DFT results

With optB88-vdW, we obtain for a two-dimensional structure of 1T-CrTe₂ (layer count 2) a work function Φ of 5.28 eV. With PBEsol, we obtain for the (100) face of YIrCoSi₂ (I4̄m2) (9.9 Å thin film) a work function Φ of 4.39 eV. Calculations on the (100) face of Ni₂GeSi (Pmn2₁) (5.0 Å thin film) with PBE yield a work function Φ of 4.62 eV. Calculations on a slab model of the (112̄0) surface of NaBiS₂ (approx. thickness: 8 Å, orientation: {110} (parent cubic basis), substitution: Ti for outermost Bi) with PBE yield a work function Φ of 3.48 eV. With PBEsol, we obtain for the (112̄0) face of NiAs-type CrSb (7.9 Å thin film) a work function Φ of 4.51 eV. Calculations on the (010) surface of TiTaSi4 (P21/m) (3.6 Å film) with RPBE yield a work function Φ of 4.09 eV. Calculations on a two-dimensional structure of Sr₂CuO₂I₂ with r²SCAN yield a work function Φ of 6.23 eV. With PBEsol, we obtain for the (100) face of MgSc₂V₂Cd (Cmmm) (5.7 Å thin film) a work function Φ of 3.32 eV.